fcc Cu(100) with one adsorbed H atom per cell, 102 Å² surface cell by LAK + Boltzmann transport (remark: the same calculation in r2SCAN missed its lab check) => diffuseness 1 - p of electron scattering (share of drift momentum lost, 0 if specular) 0.196, added resistivity times thickness per surface of a thick film 2.24 μΩ cm nm, diffuse-scattering cross-section per defect 19.4 Å², rise in resistivity times thickness over the clean surface's, scaled to one defect per nm² 2.21 μΩ cm nm
LiAl (Fd-3m), Li on Al's site by r2SCAN => relaxation volume (256-site supercell) -2.0 Å³, distance from the defect atom to the nearest Li atom 2.63 Å, Bader charge of the Li defect atom 0.81 e
reaction MoO(OH)Br₂* + H* → MoOBr₂* + H₂O* on Si-terminated Mo₃Si(110) by optB88-vdW//rev-vdW-DF2 (remark: this method puts whole depositions too far uphill) => reaction energy (each species adsorbed separately) 0.24 eV
organosilicate glass (SiCOH) with 25% of its bridges as Si-CH₂-Si (Si₃₂C₁₆O₄₈H₃₂ model), one H2O molecule, at one cell's bottleneck, in a ring of 9 Si, 1 C and 8 O atoms, centred 2.16 Å from the nearest atom of the undisturbed glass, closest contact H to O 1.68 Å by r²SCAN on r²SCAN+rVV10 geometries (remark: not checked against measurements; the glass is a bond-switching model) => barrier to permeation (highest point of the easiest path through the glass, relative to the free gas) 0.49 eV, barrier to diffusion (highest point of the easiest path through the glass, relative to the lowest site) 0.87 eV
amorphous InGaZnO₄ generated with a cooling rate of 3 K/ps, O atom (bonded to 1 In and 2 Zn; 3.18 Å from the defect) at interstitial H (charge -1; as H on metal; nearest metals Zn at 1.7 Å, Ga at 1.8 Å, Ga at 3.0 Å, Zn at 3.3 Å and Ga at 3.3 Å) by r2SCAN (remark: such values missed their lab check; a learned potential made the glass; usually not the lowest form at this charge; includes a lasting rearrangement of the glass) => quadrupole coupling C_Q of ¹⁷O 3.88 MHz, field-gradient asymmetry η 0.07
bare Co(0001), Si atom (in Cl2Si; bonded to 2 Cl, and to 3 Co of the surface) of reacted SiHCl3 (split into Cl2Si (on Co), H (on Co) and Cl (on Co)), coverage 1.19 per nm² by PBEsol ΔSCF on r²SCAN+rVV10 geometries (remark: its lab check passed, but had no case like this; other products may be lower) => core-level Si 2p3/2 binding energy (from the Fermi level, calibrated to one measured line) 100.44 eV
the reaction CH3CH2OH* + N(CH3)2* → HN(CH3)2* + CH3CH2O* on Mo(110) by optB88-vdW//rev-vdW-DF2 (remark: the same calculation in rev-vdW-DF2 missed its lab check) => activation barrier from the separately adsorbed reactants 0.41 eV
electron-impact dissociative attachment of HSCH₂CH₂SH gas forming HSCH₂CH₂S and H⁻, parent molecule: 1,2-ethanedithiol by CCSD(T)//ωB97X-D3(BJ) (remark: not checked against measurements) => thermochemical threshold energy at 0 K 2.96 eV
the gas-phase reaction GaMe2Cl + HF → GaMeFCl + CH4 by ωB97M(2)//PBE0-D3(BJ) (remark: not checked against measurements; the barrier from the reactants' complex may be much higher) => activation enthalpy at 298 K (one step, from separated reactants) 39.6 kJ/mol
asymmetric 61.9° grain boundary (1 -5 5)/(-7 -1 1) (Σ17) in fcc Au by PBEsol + Landauer transport (remark: the same calculation in r2SCAN missed its lab check) => specific resistance 0.202 fΩ m², mean electron reflection probability (incident from the (1 -5 5) grain) 15.9 %, mean electron reflection probability (incident from the (-7 -1 1) grain) 14.4 %, Landauer conductance per area 0.7494 ×10¹⁵ S/m²
the aqueous conversion of [Ta(C4H3O6)(OH)3]⁻ (distorted octahedral, singlet, ligand bound by 1 alcohol O and 2 carboxyl O, protonated at alcohol O) to [Ta(C4H3O6)(OH)3(H2O)]⁻ (octahedral, singlet, ligand bound by 1 alcohol O and 1 carboxyl O, protonated at alcohol O), balanced by liquid water; ligand, in any protonation state: L-tartrate by LC-ωPBE-D3(BJ)/SMD//B3LYP-D4 with no outer waters (remark: not checked against measurements) => standard Gibbs energy change at 25 °C 22.7 kJ/mol
rutile polymorph of TiO₂, (111) film at -1% biaxial strain, space group C2/m by HSE06 on r²SCAN+rVV10 geometries (remark: not checked against measurements) => calculated band gap 3.42 eV
bare Cr2O3(01-12), reaction Cr* + CH3SH(g) → Cr(SCH3)* + H* (on O) at a top Cr atom (originally bonded to 5 O), 1.32 nm² cell by rev-vdW-DF2//r²SCAN+rVV10 (remark: not checked against measurements) => reaction energy of the ligand's uptake -1.30 eV
beta-Si₃N₄ (0001) surface, 6.0 NH₂/nm² + 6.0 NH/nm², reaction N-H* + Mo(NtBu)2(NMe2)2 → N-Mo(NtBu)2(NMe2)* + HNMe2 (first ligand exchange), 1.50 nm² cell by RPBE//r²SCAN+rVV10 (remark: not checked against measurements; includes a rearrangement after desorption) => desorption energy of the gaseous product -1.53 eV
non-crystalline Al₂O₃ with 7.2 surface OH groups per square nanometer, bis(ethylbenzene)molybdenum adsorbed on a full inhibitor layer of acetic acid (bound by AcOH + OH* → C2H3O2* + H2O; 5.4 per nm²), 1.11 nm² cell by optB88-vdW//r²SCAN+rVV10 (remark: not checked against measurements; one patch of a glass that a learned potential made; the reference layer relaxed to a lower form; the slab has a lower form) => molecular adsorption energy (negative if bound) -1.01 eV
single Cr atom on free-standing graphene with a V_C monovacancy, 6% biaxial tensile strain, where it lands by r²SCAN+rVV10 (remark: this method missed its lab check) => distance from the sheet's mid-plane 0.85 Å
bare MgO(100), surface Mg atom (bonded to 5 O, and to N of the adsorbate; 0.3 Å above the adsorbate-free surface's top heavy atom) beside the adsorbed product of the step SiMe3(NMe2) → SiMe3* + NMe2*, coverage 0.71 per nm² by HSE06 ΔSCF on r²SCAN+rVV10 geometries (remark: its lab check passed, but had no case like this; its calibration, in a metal, may not carry over; the product may have lower forms) => core-level Mg 2p3/2 binding energy (from the vacuum level of the adsorbate-free surface, calibrated to one measured line) 53.21 eV
amorphous multicomponent oxide with In, Ga and Zn cations in a mole ratio of 1:3:2, O atom (bonded to 2 Ga and 1 Zn; 3.31 Å from the defect) at an O vacancy holding two H (charge +2; as one H on metal and a hydroxyl; the missing O was bonded to 1 Ga and 3 Zn; nearest metals Ga at 1.7 Å, Zn at 2.1 Å, Zn at 2.2 Å, Zn at 2.7 Å and Ga at 3.0 Å) by r2SCAN (remark: such values missed their lab check; a learned potential made the glass; includes a lasting rearrangement of the glass) => quadrupole coupling C_Q of ¹⁷O 6.10 MHz, field-gradient asymmetry η 0.88
wurtzite AlN with 33.3% In on the cation sublattice, stress-free, one quasi-random Al32In16N48 cell by HSE06 (remark: the same calculation in r2SCAN+rVV10 missed its lab check) => optical permittivity perpendicular to c 4.81, optical permittivity along c 5.00
a-InGaO (In:Ga = 3:1), In atom (neighbours O at 2.12, 2.13, 2.13, 2.19, 2.25 and 2.28 Å; nearest metal In at 3.19 Å), defect-free, quenched sample 3 by r²SCAN ΔSCF (remark: not checked against measurements; a learned potential made the glass) => core-level In 3d binding-energy shift (relative to its element's mean in the defect-free film) -0.32 eV
amorphous In-Ga-Zn oxide (In:Ga:Zn = 4:2:3), O atom (bonded to 2 In, 1 Ga and 1 Zn at 1.90 to 2.30 Å), defect-free, quenched sample 5 by r2SCAN (remark: such values missed their lab check; a learned potential made the glass) => quadrupole coupling C_Q of ¹⁷O -2.33 MHz, field-gradient asymmetry η 0.89
defect complex of an O vacancy and 2 N substituted for 2 adjoining O in the vicinity of the a-SiO₂–a-InGaZnO₄ interface (structural model 2), 3.2 Å into the amorphous InGaZnO4 from interface 1 by HSE06 (remark: one site in one model; the glass itself may hold the carrier; a nearby site is lower; a lower state of another sort isn't counted; the defect moves or rebonds away from this site; includes a wider rearrangement of the stack; an unsure charge correction; this method missed its lab check) => transition level above valence band of amorphous InGaZnO4 (+4/0) 2.31 eV
Ti₃₆W₅₄N₁₀ in the amorphous state, melt-quenched by PBEsol (remark: its elements have begun to separate, so it may depend on the cell's size; a learned potential made the glass) => shortest distance from N to the nearest N 2.52 Å, shortest distance from N to the nearest Ti 1.91 Å, shortest distance from N to the nearest W 1.99 Å, shortest distance from Ti to the nearest Ti 2.42 Å, shortest distance from Ti to the nearest W 2.39 Å, shortest distance from W to the nearest W 2.40 Å
gas-phase reaction GeF₂Br₂⁻ → GeF₂Br⁻ + Br by ωB97M-V//ωB97X-D3(BJ) (remark: not checked against measurements) => dissociation energy at 0 K 1.46 eV